Compound	Symmetry	Case	lab value	Functional	Result
γ-indium(II) selenide	R3m	-1.6% uniaxial strain along [11-20]	unstrained InSe (γ, R3m): band gap = 1.25 eV (single crystal, 298 K, PL peak energy, exfoliated multilayer flake about 20 nm thick, photoluminescence)	DFT-LDA	computed band-gap energy 0.20 eV
ZrTaVSi6	P2	+0.75% uniaxial strain along [010]	-	r2SCAN meta-GGA	longest V–neighbour distance in the first coordination sphere 2.844 angstrom; mean transverse normal strain -0.122 %